DFT results

When a (11$\bar{2}$0)-oriented slab of hafnium selenide (HfSe) (approx. thickness 9 Å, Te instead of the outermost Se) is calculated with r2SCAN+SOC, the average DOS within approximately ±0.2 eV of the Fermi level is 0.497 states/eV per atom.